[DD-PBE0 on HSE06 geometries] ordered Hf₀.₅Zr₀.₅O₂ (space group Pc), yttrium atom occupying a zirconium lattice site next to a fluorine atom occupying an oxygen lattice site, polar orthorhombic phase, Hf and Zr in alternate (001) planes, charge -1, spin 1/2, on the O site with 1 Hf and 2 Zr at a mean 2.11 Å, about C1 symmetry, nucleus: Zr with 6 O at 2.11 to 2.40 Å and 1 F at 2.19 Å, with the most spin (remark: this charge is never the stable one): net spin within the atom's Voronoi cell = 0.457 electrons
[r2SCAN on HSE06 geometries] diamond-cubic Ge, substitutional silicon atom next to a substitutional nitrogen atom, at the measured lattice, charge 0, spin 1/2, about Cs symmetry, nucleus: Ge with 3 Ge at 2.44 to 2.45 Å, with the most spin: net spin within the atom's Voronoi cell = 0.456 electrons
[PBEsol on HSE06 geometries] diamond cubic Si (space group Fd-3m), Pt on Si's site next to interstitial Na, charge 0, spin 1/2, about C1 symmetry, nucleus: Si with 3 Si at 2.28 to 2.50 Å, 1 Pt at 2.37 Å and 1 Na at 2.56 Å, 2.37 Å from the atom with the most spin (remark: the ground state is unsure): net spin within the atom's Voronoi cell = 0.047 electrons
[r2SCAN on HSE06 geometries] 4H-SiC (space group P6₃mc), interstitial oxygen next to a sulfur atom occupying a carbon lattice site, 4H polytype, charge +1, spin 1/2, on the quasi-cubic site of C, about C1 symmetry, nucleus: Si with 4 C at 1.81 to 1.89 Å, 1.81 Å from the atom with the most spin (remark: this charge is never the stable one): net spin within the atom's Voronoi cell = 0.013 electrons
[HSE06] m-ZrO₂, lanthanum atom occupying a zirconium lattice site next to a gallium atom occupying a zirconium lattice site, charge -1, spin 1/2, about C1 symmetry, nucleus: La with 7 O at 2.24 to 2.52 Å, part of the defect, 4.44 Å from the atom with the most spin (remark: this charge is never the stable one): net spin within the atom's Voronoi cell = 0.014 electrons, s-projected spin magnetization within the atom's PAW sphere = 0.002 electrons, p contribution to the site's PAW-sphere spin magnetisation = 0.008 electrons, d-projected spin magnetization within the atom's PAW sphere = 0.002 electrons, f-orbital spin population in the atom's PAW sphere = 0.002 electrons
[DD-PBE0 on HSE06 geometries] HfO2 (space group Pca21), Zr on Hf's site next to a vacancy of O, charge -1, spin 1/2, on the O site with 4 Hf at a mean 2.18 Å, about C1 symmetry, nucleus: Hf with 6 O at 2.04 to 2.22 Å, 3.36 Å from the atom with the most spin (remark: the electron may be partly the host's own): net spin within the atom's Voronoi cell = 0.116 electrons
[r2SCAN on HSE06 geometries] wurtzite GaN, interstitial hydrogen next to a manganese atom occupying a gallium lattice site, charge 0, spin 5/2, about C3v symmetry, nucleus: Mn with 1 H at 1.90 Å and 4 N at 2.00 to 2.46 Å, part of the defect and with the most spin: net spin within the atom's Voronoi cell = 4.307 electrons
[r2SCAN on HSE06 geometries] α-Al₂O₃, silicon atom occupying an aluminum lattice site next to a carbon atom occupying an aluminum lattice site, charge +1, spin 1/2, about C3 symmetry, nucleus: C with 3 O at 1.39 Å, part of the defect and with the most spin: net spin within the atom's Voronoi cell = 0.687 electrons
[PBEsol on HSE06 geometries] zincblende GaAs, silicon atom occupying a gallium lattice site next to an oxygen atom occupying an arsenic lattice site, charge +1, spin 1/2, about C1 symmetry, nucleus: Si with 1 O at 1.62 Å and 3 As at 2.38 to 2.48 Å, part of the defect, 3.96 Å from the atom with the most spin (remark: this charge is never the stable one): net spin within the atom's Voronoi cell = 0.014 electrons
[HSE06] low quartz (SiO₂), germanium atom occupying a silicon lattice site next to a gallium atom occupying a silicon lattice site, charge +1, spin 1, about C1 symmetry, nucleus: Si with 4 O at 1.58 to 1.70 Å, 3.57 Å from the atom with the most spin: net spin within the atom's Voronoi cell = -0.017 electrons, s-projected spin magnetization within the atom's PAW sphere = -0.004 electrons, p contribution to the site's PAW-sphere spin magnetisation = -0.011 electrons, d-projected spin magnetization within the atom's PAW sphere = -0.006 electrons
[r2SCAN on HSE06 geometries] cubic diamond (C), substitutional germanium atom next to a substitutional boron atom, charge 0, spin 1/2, about C3v symmetry, nucleus: C with 3 C at 1.51 to 1.52 Å and 1 Ge at 1.78 Å, 2.97 Å from the atom with the most spin, mean of 3 alike: net spin within the atom's Voronoi cell = 0.027 electrons
[PBEsol on HSE06 geometries] sinoite (Si₂N₂O), vanadium atom occupying a silicon lattice site, charge 0, spin 1/2, about C1 symmetry, nucleus: V with 1 O at 1.75 Å and 3 N at 1.84 to 1.85 Å, part of the defect and with the most spin: net spin within the atom's Voronoi cell = 0.906 electrons
[PBEsol on HSE06 geometries] zircon-type HfSiO₄, interstitial hydrogen next to a lanthanum atom occupying a hafnium lattice site, charge -1, spin 1/2, about C1 symmetry, nucleus: La with 8 O at 2.31 to 2.50 Å and 1 H at 2.62 Å, part of the defect, 2.62 Å from the atom with the most spin (remark: this charge is never the stable one): net spin within the atom's Voronoi cell = 0.000 electrons
[PBEsol on HSE06 geometries] rutile SnO2 (space group P42/mnm), In on Sn's site next to In on Sn's site, charge -1, spin 1/2, about Cs symmetry, nucleus: Sn with 6 O at 2.01 to 2.12 Å, 2.12 Å from the atom with the most spin: net spin within the atom's Voronoi cell = -0.005 electrons
[HSE06] zincblende InP, antisite indium on the phosphorus sublattice, charge 0, spin 1, about C3v symmetry, nucleus: In with 4 P at 2.55 to 2.56 Å, 6.48 Å from the atom with the most spin, mean of 6 alike: net spin within the atom's Voronoi cell = 0.014 electrons, s-projected spin magnetization within the atom's PAW sphere = 0.002 electrons, p contribution to the site's PAW-sphere spin magnetisation = 0.011 electrons, d-projected spin magnetization within the atom's PAW sphere = 0.004 electrons
[HSE06] A-type La₂O₃, zirconium atom occupying a lanthanum lattice site next to a silicon atom occupying a lanthanum lattice site, charge +1, spin 1/2, about Cs symmetry, nucleus: La with 7 O at 2.37 to 2.65 Å, 3.6 Å from the atom with the most spin, mean of 2 alike (remark: this charge is never the stable one): net spin within the atom's Voronoi cell = 0.038 electrons, p contribution to the site's PAW-sphere spin magnetisation = 0.002 electrons, d-projected spin magnetization within the atom's PAW sphere = 0.013 electrons, f-orbital spin population in the atom's PAW sphere = 0.004 electrons
[PBEsol on HSE06 geometries] monoclinic Ga₂O₃, hafnium atom occupying a gallium lattice site next to a beryllium atom occupying a gallium lattice site, charge +1, spin 1/2, on the Ga site with 4 O at a mean 1.84 Å and the Ga site with 6 O at a mean 2.00 Å, about C1 symmetry, nucleus: Hf with 6 O at 2.02 to 2.13 Å, part of the defect, 4.68 Å from the atom with the most spin: net spin within the atom's Voronoi cell = 0.000 electrons